First-principles data

formula  symmetry  case  theory  result
ZnH(OH)  P21  -  r2SCAN+rVV10  calculated band gap 3.91 eV
HgZnAs4  P2_1/c  -  hybrid DFT (HSE06)  net moment 0.00 μB/atom
Ni2B(010) surface  Cmce  spin polarization neglected  DFT (r2SCAN)  work function 5.26 eV
TiVSb4(20-1) surface  P2/m  -  DFT (r2SCAN)  work function 4.88 eV